According to r²SCAN, an added Nb atom in TiSi (space group Pnma) (having taken the site of one Ti, which it pushed off) has a Bader charge of Nb of 0.91 e, a magnetic moment of Nb of 0.01 μB, a relaxation volume of 25.6 Å³, a shortest Nb-Si distance of 2.58 Å and a shortest Nb-Ti distance of 3.20 Å. At the r²SCAN level, a single interstitial Nb atom in a-TaC (relaxation started from the biggest holes in the network, averaged over sites) (remark: a learned potential made the glass) shows a Bader charge of Nb (at the easiest hop's saddle) of 1.26 e, a Bader volume of Nb (at the easiest hop's saddle) of 14.0 Å³, a magnetic moment of Nb (at the easiest hop's saddle) of 0 μB and a distance from Nb to its nearest atom (at the easiest hop's saddle) of 2.08 Å. According to r²SCAN, Nb diffusing interstitially in Pd2Si (space group P-62m) has a Bader charge of Nb (in the lowest state) of 1.22 e, a magnetic moment of Nb (in the lowest state) of 0 μB, a relaxation volume (in the lowest state) of 21.0 Å³, a shortest Nb-Pd distance (in the lowest state) of 2.53 Å and a shortest Nb-Si distance (in the lowest state) of 2.57 Å. At the r²SCAN level, a complex of Hf-site Ca and Hf-site Nb in monoclinic HfO2 (charge -1, atom: Nb with 7 O at 1.87 to 2.28 Å, part of the defect) shows a Bader charge of Nb (ground state) of 2.81 e.